compound  symmetry  system  method  remark  mean electron effective mass [electron masses]  measured
C₂₂H₁₂S₂  P2₁, No. 4  under 6 GPa pressure  HSE06+D3(BJ)  -  1.24  -
Cs4RbCuSb2  R-3m  -  r²SCAN  -  0.23  -
ordered BaLaCuSe₁.₅S₁.₅  Pm, No. 6  -  r²SCAN  -  0.58  -
C₆H₁₈Cr₂N₁₂  R3̄, No. 148  under uniaxial strain of -1.6% in the [11̄00] direction  r2SCAN+rVV10  doubtful  3.95  -
ordered Mg₀.₂₅Cd₀.₇₅Te  P4̄m2, No. 115  with the lattice vectors of MgZn₃Te₄  HSE06  -  0.14  -
HfGeSi₂O₈  Pm, No. 6  -  HSE06  -  0.63  -
palmierite-type Ba₃Nb₂O₈  -  -  PBEsol  -  0.43  -
Na₂La₂BiCl₅  I4/mmm, No. 139  -  HSE06+D3(BJ)  -  0.18  -
Sr₅N₂Se₂  C2/m, No. 12  -  r²SCAN  -  0.28  -
ZnTe (zinc telluride)  P6₄22, No. 181  -  HSE06  -  0.09  ZnTe (F-43m): electron mass = 0.12 m_e (average weighted mass)
AcCuF₆  R3̄m, No. 166  -  TASK  not the ground state; doubtful  1.59  -
ordered Cs₀.₅Na₀.₅Te₀.₅Se₀.₅  P3m1, No. 156  -  rSCAN  -  0.40  -